W (110), bare, reaction Mo(C6H6)2 → Mo(C6H6)* + C6H6* at a full inhibitor layer of butanethiol (bound by BuSH → C4H9S* + ½ H2; 6.1 per nm²), A = 1.48 nm² per cell
functional: r2SCAN+rVV10
remark: not checked against measurements; a structure isn't fully relaxed; from a constrained structure, not a true saddle; the inhibitors move aside, over an unknown barrier
transition-state level, with the zero of energy at the separated reactants: 8.12 eV
increase in TS energy caused by the inhibitor, relative to the uninhibited surface, each at its best site: 11.82 eV